LiLu(NO₃)₄ (112) surface (I4̄, no. 82) by r2SCAN -> specific surface energy 0.06 J/m^2
TaOsIr (Cmmm, no. 65) by r2SCAN -> crystal density 20.47 g/cm^3, energy above the lowest-energy combination of other phases -20 meV/atom, E_coh per atom 8.26 eV per atom, DOS at the Fermi level 0.45 per eV per atom
AlBSF₄ (Fmm2, no. 42) by r2SCAN+rVV10 -> E_f -2.82 eV per atom
FeScGaAlN4 (Cm) by r2SCAN -> magnetic moment per atom 0.00 μB/atom
HfNbMn₃Al (112̄0) surface (P6₃mc, no. 186) by r2SCAN -> work function 4.02 eV
Hf2Ta4W7 (R-3m) by r2SCAN -> crystal density 16.88 g/cm^3, energy above the lowest-energy combination of other phases 64 meV/atom, E_coh per atom 7.78 eV per atom, DOS at the Fermi level 0.62 per eV per atom
ZrMo2O7 (Pnna) by r2SCAN+rVV10 (remark: the magnetic order is undecided) -> maximum atomic magnetic moment μ_max 0.23 μB, magnetisation μ0M 0.08 T, abs((N_↑ − N_↓)/(N_↑ + N_↓)) at EF 23 %, energy advantage of parallel spin alignment over the best alternative arrangement 0.0 meV per magnetic atom
FeCoP (P6̄2m, no. 189) by r2SCAN -> bulk modulus K 200 GPa